Simulation summary

1. B- and P-doped silica glass with B:P:Si = 3:2:14 (simulated as Si28B6P4O75), reaction Si-O + H2O → Si-OH + H-O of one molecule with one Si-O bond, single typical site: bond length 1.61 Å, Si under attack with 4 O neighbors, departing O with 2 Si neighbors and a bond angle of 144°: r2SCAN+rVV10 (remark: not checked against measurements; the glass is a bond-switching model; other bonds change too) energy of the unreacted molecule adjacent to the bond vs. the isolated molecule and guest-free glass -0.82 eV
2. bare Co(0001), reaction Ru(EtCp)2 → C14H17Ru* + H* (by C-H scission; Ru(EtCp)2 = bis(ethylcyclopentadienyl)ruthenium), 0.84 nm² cell: RPBE//r2SCAN+rVV10 (remark: r2SCAN+rVV10 missed its lab check on barriers; crowded by its periodic images; the saddle may be that of another motion) ETS relative to the separated reactants 2.09 eV
3. amorphous In-Ga oxide (In:Ga = 3:1), O atom (bonded to 2 In and 1 Ga; 2.46 Å from the defect) at interstitial H (charge -1; as H on metal; nearest metals In at 1.8 Å, In at 2.0 Å, Ga at 2.4 Å, In at 2.9 Å and In at 3.5 Å): HSE06 on r2SCAN geometries (remark: such values missed their lab check; a learned potential made the glass; usually not the lowest form at this charge; includes a lasting rearrangement of the glass) nuclear quadrupole coupling constant C_Q of ¹⁷O 5.28 MHz
4. β-silicon nitride in P6_3/m, no. 176, Mg_Si-V_N, charge -2, spin 1/2, on the N site with 3 Si at a mean 1.73 Å, about Cs symmetry, nucleus: N with 3 Si at 1.72 to 1.77 Å, 3.59 Å from the atom with the most spin, mean of 2 alike: r2SCAN on HSE06 geometries (remark: in a test radical the isotropic part was over 25% off the all-electron value) ¹⁴N Fermi contact hyperfine constant 10.4 MHz, b(¹⁴N) in A∥ = a + 2b 0.82 MHz
5. amorphous Ga-Zn oxide (Ga:Zn = 1:5), O atom (bonded to 4 Zn; 3.03 Å from the defect) at an O vacancy (charge 0; the missing O was bonded to 2 Ga and 1 Zn; nearest metals Ga at 1.4 Å, Ga at 1.6 Å, Zn at 1.7 Å, Zn at 3.3 Å and Zn at 3.4 Å): r2SCAN (remark: not checked against measurements; a learned potential made the glass; with the core hole its sign may differ) initial-state contribution to the O 1s binding energy shift from the average over O atoms in the defect-free film 0.11 eV, initial-state chemical shift of the O 1s XPS binding energy from the same atom's defect-free value 0.05 eV
6. aqueous conversion of [CoF2(OH)(H2O)3] (octahedral, singlet) to [CoF2(OH)(H2O)2] (trigonal bipyramidal, quintet), stoichiometry completed with H₂O(l): LC-ωPBE-D3(BJ)/SMD//B3LYP-D4 with no outer waters (remark: not checked against measurements; a closed shell was kept, though an open one is lower) Gibbs energy change under standard-state conditions at 25 °C -19.7 kJ/mol
7. L11 PtCu: r2SCAN + Boltzmann transport (remark: this method missed its lab check) ρph along the a axis at 373 K 3.70 μΩ-cm, c-axis phonon-limited resistivity at 373 K 5.98 μΩ-cm, directionally averaged electron-phonon resistivity at 373 K 4.24 μΩ-cm
8. non-crystalline In-Zn oxide of metal composition In:Zn = 5:1, O atom (bonded to 2 In and 2 Zn; 3.70 Å from the defect) at interstitial H (charge +1; as a hydroxyl; nearest metals In at 2.4 Å, Zn at 2.5 Å, In at 2.6 Å, Zn at 2.9 Å and In at 3.2 Å): r2SCAN (remark: such values missed their lab check; a learned potential made the glass) nuclear quadrupole coupling constant C_Q of ¹⁷O 3.18 MHz, asymmetry parameter of the nuclear quadrupole interaction 0.63